Q: What does r²SCAN give for the (101) surface of Zr2Nb2Pd in I4/mmm (13.1 Å film)?
A: The surface energy σ is 2.22 J/m².